DFT results

formula, symmetry, functional, remark, Debye temperature from elastic constants [K]
monoclinic Ag2Au2Sn, Cm, DFT-HSE06, -, 152.1
monoclinic K6H4ClF, C2/m, DFT-r2SCAN, -, 292.0
monoclinic La8AgSn2, C2/m, DFT-PBEsol, -, 133.0
orthorhombic Ti4Cu5Ag, Cmmm, EAM (force field), doubtful: it relaxed to a cell whose proportions differ from the given one's by over 8%, 278.4